Simulation summary

Within DFT-PBEsol, NiRu₃Co₄Si₃Ge in Pm (remark: doubtful: the cell and its end members may not have kept one structure) is found to have an energy of mixing from Ru4Co4Si3Ge and Ni4Co4Si3Ge in the Pm structure of -1.995 meV/atom.